DFT results

- Cu substituting for Al at the Σ5 (310)[001] symmetric tilt grain boundary in θ-CuAl2, 2.2 solute atoms per nm²: DFT (r2SCAN) (remark: may include another fault beside the boundary) nearest-neighbour Cu–Al spacing (minimum) 2.44 Å, minimum Cu-Cu distance 2.49 Å, Bader partial charge on the Cu solute -1.53 e, additional expansion perpendicular to the boundary plane vs. the clean boundary -0.17 Å